ZrTa$_{5}$C$_{5}$ (010) surface [#12]
functional: RPBE
O adsorption energy (RPBE): -1.083 eV

HfTi2N3 [P-3m1], (10-12) surface, slab: large
functional: RPBE
O adsorption energy (RPBE): -1.133 eV